Simulation summary

We ran DFT-PBE on PbHfO3 (space group P4mm) (remark: doubtful: it includes the strain energy of another functional's geometry) and found that its heat of formation is -2.60 eV atom⁻¹.

When ordered Cd0.5Mg0.25Zn0.25Te (space group P2221) (2/2 superlattice) is calculated with DFT-PBE (remark: doubtful: it includes the strain energy of another functional's geometry), the heat of formation is -0.54 eV atom⁻¹.

When Ti4Ta2AlCrC4 (space group P-6m2) (1/1 superlattice) is calculated with DFT-PBE (remark: doubtful: it includes the strain energy of another functional's geometry), the heat of formation is -0.63 eV atom⁻¹.

When CsRbSnCl6 (space group R-3m) (2/2 superlattice) is calculated with DFT-PBEsol, the heat of formation is -1.58 eV atom⁻¹.

We ran DFT-PBEsol on Sn2Si2CGe3 (space group Pmm2) and found that its heat of formation is 0.26 eV atom⁻¹.

We ran DFT-PBEsol on ZrHfTiPdSi4 (space group Pm) (2/2 superlattice) and found that its heat of formation is -0.68 eV atom⁻¹.

We ran PET-OMAD-S (machine-learned potential) on Pt2CuAl (space group P4/mmm) and found that its heat of formation is -0.71 eV atom⁻¹.

We ran PBEsol+D3 on In4P2SbAs (space group P-4m2) (2 + 2 superlattice) and found that its heat of formation is -0.13 eV atom⁻¹.

When In2Al2PNSb2 (space group P3m1) (1/1 superlattice) is calculated with SevenNet-0 (machine-learned potential), the heat of formation is -0.09 eV atom⁻¹.

We ran DFT-PBEsol on ZrSnSi4C2Ge4 (space group Pmm2) (1/1 superlattice) and found that its heat of formation is 0.23 eV atom⁻¹.

We ran vdW-DF-cx on Hf2Zr2CN3 (space group C2/m) (2/2 superlattice) and found that its heat of formation is -1.95 eV atom⁻¹.

When Li2BSb (space group Fm-3m) is calculated with PET-OMat-S (machine-learned potential), the heat of formation is 0.40 eV atom⁻¹.